DFT results

We ran AM05 on Cu2Al9 intermetallic (No. 14) ([010], [100] shear strain component = +2.25%) and found that its density of states within about 0.4 eV of the Fermi level is 0.341 states/eV per atom.